Task: estimate the PBE0-D3(BJ)//ωB97X-D3(BJ) result for the gas-phase protolysis SiH(CH3)3 + CH3C(O)OH → Si(CH3)3(OC(CH3)(O)) + H2.
Answer: 298 K reaction enthalpy -88.7 kJ/mol

Q: What does RPBE ΔSCF on r²SCAN+rVV10 geometries give for a C atom (bonded to 3 H and N; one of 4 alike) of intact adsorbed Zr(NEtMe)4 on TaN(100) (cubic, clean, distorted) (areal coverage of 0.65 per square nanometer) (remark: not checked against measurements; the thin slab distorts; the surface is metastable, as it has a lower form; the slab is probably too thin, so it may be 0.4 eV off; the hole is probably overscreened in this small cell)?
A: The core-level C 1s binding-energy shift (relative to C bonded to 3 H and N in gaseous Zr(NEtMe)4, a mean over 4 such atoms, after adding the adsorbate-free surface's work function) is -1.20 eV.

Q: What does r²SCAN+rVV10//rev-vdW-DF2 give for the elementary step AlCl3* → AlCl2* + Cl* on the Al-terminated (110) surface of Al3Ti at a preadsorbed Al coverage of 17.1 nm⁻² (cell cross-section 1.4 nm^2) (remark: the same calculation in rev-vdW-DF2 missed its lab check on clean surfaces' barriers; the surface itself rearranges)?
A: The activation barrier relative to the adsorbed reactant is 0.07 eV.

Task: estimate the ωB97M-V/SMD//B3LYP-D4 result for the fourth transition state in the aqueous cleavage of the Zr-O bond of Zr(OH)3-OZr(OH)3 (a cluster model of ZrO2) by HO2⁻ (keeping its O-O bond) (3 further explicit waters, etchant at 1 mol/L, a path on which the metal first binds the new group; at this point: Zr-O breaks).
Answer: Wiberg bond index of the Zr–O bond to the leaving group 0.05, partial charge on the central Zr from IAO population analysis 1.70 e and IAO atomic charge on the departing O atom -0.86 e